Crystal; Symmetry; Case; Functional; Remark; Result
6-atom Mg cluster on the Mo(110) surface; -; non-reacted adsorption configuration; DFT-PBEsol; "the same calculation in r2SCAN+rVV10 missed its lab check; a larger cell may hold a lower, longer shape"; heaped or upright minus flat-lying energy difference 1.44 eV
a rearranged form of fluorinated β-Ga2O3(010), with terminal F and bridging F, after replacing 2.2 O per nm² by 2 F each; -; 1.37 nm² cell; r2SCAN+rVV10; "a rebuilt layer, which a real surface needn't reach; from a provisional projection"; "mean ICOHP of the intact back bonds to F, O before the modification (lifted surface Ga bonded to 1 F of the added atoms) -4.48 eV; mean ICOHP of the intact back bonds to F, O after the modification (lifted surface Ga bonded to 1 F of the added atoms) -5.54 eV"
sphalerite-type CdTe; -; vacancy on the Cd sublattice, μ_tot(q = -1) = 1 μB, μ_tot(q = -2) = 0 μB; DFT (r2SCAN); "one charge is never the lowest (negative U); such barriers missed their lab check, and real ones can be far lower"; "Marcus barrier for conduction-band electron capture by the -1 charge state 2.08 eV; Marcus barrier height for hole trapping at the defect with charge -2 0.21 eV"
GaEt3 adsorbed on bare AlN(10-10); -; associative (non-dissociative) adsorption at 1.08 nm⁻²; r2SCAN+rVV10; at best metastable, as a reacted form is lower in r2SCAN+rVV10; "q_ads (Bader, net) -0.31 e; adsorbate-induced shift of the vacuum level -0.78 eV"
Cu(100) (clean surface); -; "C atom (in C6H18N3Ti; bonded to 3 H and N; one of 6 alike) of the adsorbed product of the step Ti(NMe2)4 → Ti(NMe2)3* + NMe2*, θ = 0.99 nm⁻²"; r2SCAN ΔSCF on r2SCAN+rVV10 geometries; "not checked against measurements; the product may have lower forms; the hole is probably overscreened in this small cell; a charge-transfer final state, so the main line may lie higher"; "core-level C 1s binding-energy shift (relative to C bonded to 3 H and N in gaseous Ti(NMe2)4, a mean over 8 such atoms, after adding the adsorbate-free surface's work function) 0.01 eV; final-state (screening) part of the C 1s shift (relative to C bonded to 3 H and N in gaseous Ti(NMe2)4, a mean over 8 such atoms, after adding the adsorbate-free surface's work function) -1.49 eV"
wurtzite ZnO; No. 186; O self-interstitial, μ_tot(q = +1) = 1 μB, μ_tot(q = 0) = 0 μB; DD-r2SCAN; -; "(+/0) thermodynamic transition level above the valence band edge 1.04 eV; donor ionization energy (+/0) 2.31 eV"
P-3m1 HfS2 doped with 1.7×10^21 cm^-3 Cl on S sites (5.56% substitution); -; bulk layered structure, periodically repeated neutral impurities, r2SCAN+rVV10 lattice of the pure host, spin-orbit coupling not included; LAK on r2SCAN+rVV10 geometries; the same calculation in HSE06 missed its lab check; "calculated host band gap change from the same number of free electrons alone (jellium countercharge, no dopant atoms) 0.033 eV; optical mass of the pristine host at the same free-electron density with compensating jellium 0.751 m0; unscreened plasma energy Ep of the undoped host with an equal conduction-electron density on a uniform positive background 1.74 eV"
gaseous TaPhF4; -; name: tetrafluoro(phenyl)tantalum; G0W0@ωB97X-D3(BJ)//ωB97X-D3(BJ); not checked against measurements; EB of occupied level 25 (numbered from the HOMO, degenerate levels grouped) 36.7 eV